barium calcium rhodium silicide (BaCaRh₂Si₂) [No. 99]
functional: r2SCAN+rVV10
lightness (L*): 73
a* coordinate in CIELAB color space: 1
CIELAB b*: 9
CIELAB chroma: 9